Simulation summary

Calculations on a (100)-oriented film of ZrGa3 (film thickness ~10 Å) with GGA-PBE yield an electronic density of states near the Fermi level (within about 0.2 eV) of 0.596 states/eV per atom.
Calculations on a neutral Zr vacancy defect (Vac_{Zr}) in Zr2Ta5C7 (C2/m) (28-atom simulation cell) with GGA-PBE yield an electronic density of states near the Fermi level (within about 0.4 eV) of 0.242 states/eV per atom.